Calculated properties

crystal, symmetry, case, functional, remark, result
TiSSe, -, "atomically thin sheet, parallel-stacked bilayer, S on top of Ti", PBE+D3(BJ), doubtful, WF 5.4 eV
SiTe2, -, "atomically thin sheet, 2L, θ = 180°, Te atop Si", DFT (PBEsol), -, mean density of states in a window of roughly ±0.2 eV centred on E_F 0.468 states/eV per atom
ordered YTa0.5Nb0.5O4, "P-1, no. 2", "superlattice, 2/2 stacking", RPBE, -, harmonic mean of the directional hole effective masses 1.868 mₑ
InGaAl4P2As4, "Pmm2, no. 25", "superlattice, 1/1 stacking", PBE+D3, -, electron band mass 0.11 mₑ
ZrClF, "P63/mmc, no. 194", -, SevenNet-l3i5 (machine-learned potential), -, atomic volume 24 Å^3/atom
ordered Hf0.5Zr0.5TiN, "Pm, no. 6", "superlattice, 1/1 stacking", DFT (PBEsol), -, mean density of states in a window of roughly ±0.4 eV centred on E_F 0.523 states/eV per atom
Ga2AlBN2As2, "Pm, no. 6", "superlattice, 1/1 stacking", SevenNet-l3i5 (machine-learned potential), -, G_VRH 25.62 GPa; Young's modulus E in the Hill approximation 68.86 GPa
ordered Sc0.5Al0.5N, "P3m1, no. 156", -, DFT (PBEsol), -, formation energy -1.6 eV per atom